First-principles data

| Compound | Symmetry | Case | Functional | Remark | Result |
|---|---|---|---|---|---|
| wurtzite ZnO | - | S_{O}–Hᵢ center, charge +1, Cs symmetry | HSE06 at r²SCAN's lattice | further local modes may be missing | H–O bond length at the defect 0.970 Å |
| InGaZnO₄ | P2/m, #10 | Fᵢ–Hᵢ center, Ga and Zn ordered in rows, charge 0, C1 symmetry | HSE06 at r²SCAN's lattice | - | H–O bond length at the defect (84-site supercell, single k-point) 0.964 Å; H···F distance from the defect's H to the nearest acceptor it faces (84-site supercell, single k-point) 2.024 Å; F–Ga bond length at the defect (84-site supercell, single k-point) 1.929 Å |